{"compound": "Tl2PuCl6", "space_group": "#12", "method": "r2SCAN+rVV10 shifted to the HSE06 gap", "refractive index at long wavelengths": 1.96, "electronic permittivity": 3.82, "refractive index at 589 nm": 2.02, "birefringence at long wavelengths": 0.053, "birefringence at 589 nm": 0.073, "onset of direct absorption at 1 per μm [eV]": 2.55}
{"compound": "La2PN4", "space_group": "Pnma", "method": "r²SCAN", "plasma frequency [eV]": 1.40, "rms Fermi velocity [×10⁵ m/s]": 1.54, "resistivity times mean free path [×10⁻¹⁶ Ω m²]": 41.6, "lowest plasma frequency [eV]": 1.10, "highest plasma frequency [eV]": 1.66, "resistivity times mean free path along best axis [×10⁻¹⁶ Ω m²]": 29.8}
{"compound": "HfTiSbAs", "space_group": "#187", "method": "r²SCAN", "unscreened plasma energy of free electrons [eV]": 2.16, "least unscreened plasma energy over polarisations [eV]": 1.83, "lowest plasmon [eV]": 18.29, "sunlight absorbed by an opaque piece [%]": 48, "daylight through a 10 nm film [%]": 26, "width of hyperbolic range [eV]": 0.00}
{"compound": "CaCr3(P2O7)2", "space_group": "#14", "method": "r2SCAN+U", "electron density of states mass [m_e]": 12, "effective density of conduction states at 300 K [per cm³]": 9.8e+20, "distance to the next conduction band of its spin [eV]": 0.00, "hole density of states mass [m_e]": 21, "effective density of valence states at 300 K [per cm³]": 2.4e+21, "distance to the next valence band of its spin [eV]": 0.00}
{"compound": "ZnTi2Sn2O7", "space_group": "C2/c", "method": "r2SCAN+rVV10 shifted to the HSE06 gap", "refractive index at long wavelengths": 2.09, "electronic permittivity": 4.36, "refractive index at 589 nm": 2.16, "birefringence at long wavelengths": 0.117, "birefringence at 589 nm": 0.134, "Abbe number": 20}
{"compound": "CeAu4Si2", "space_group": "#65", "method": "r²SCAN", "resistivity times mean free path along worst axis [×10⁻¹⁶ Ω m²]": 17.0, "spin polarisation of current [%]": -8}
{"compound": "BaLa2Cr2TiO9", "space_group": "#65", "method": "HSE", "computed least direct gap [eV]": 3.48}
{"compound": "CuIBr", "space_group": "#14", "method": "r2SCAN+U+rVV10", "plasma frequency [eV]": 2.99, "rms Fermi velocity [×10⁵ m/s]": 3.95, "resistivity times mean free path [×10⁻¹⁶ Ω m²]": 27.6, "lowest plasma frequency [eV]": 0.58, "highest plasma frequency [eV]": 4.87, "resistivity times mean free path along best axis [×10⁻¹⁶ Ω m²]": 12.7}
{"compound": "benjaminite Ag3Bi7S12", "method": "r²SCAN", "nearest neighbours (Ag–S) [Å]": 2.54, "nearest neighbours (Bi–S) [Å]": 2.60}
{"compound": "CaCuSiO4·H2O", "space_group": "#14", "method": "r²SCAN", "electron mass (at 13° from [101]) [m_e]": 7.9, "electron mass (at 16° from [10−1]) [m_e]": 41}
{"compound": "Ca2PtAlO6", "space_group": "P21/c", "method": "r²SCAN", "net magnetic moment [μB/atom]": 0.00}
{"compound": "Fe3Pd12Zn", "space_group": "#123", "method": "r²SCAN", "states at the Fermi level [per eV per atom]": 0.62}
{"compound": "Na7O2I2Cl", "space_group": "#139", "method": "r²SCAN", "hole mass (in the ab plane) [m_e]": 6.0, "hole mass (along c) [m_e]": 30}
{"compound": "Ti2NbIr", "space_group": "#131", "method": "r²SCAN", "interband ε2 (3 eV)": 14, "interband ε2 (5 eV)": 11}
{"compound": "TiCoPtIn", "space_group": "#216", "method": "r²SCAN", "mean Bader basin volume (Ti) [Å³]": 10.0, "mean Bader basin volume (Co) [Å³]": 14.1, "mean Bader basin volume (Pt) [Å³]": 22.6, "mean Bader basin volume (In) [Å³]": 15.6}
{"compound": "Sc2RuGe2", "space_group": "C2/m", "method": "HSE", "computed band gap [eV]": 0.00}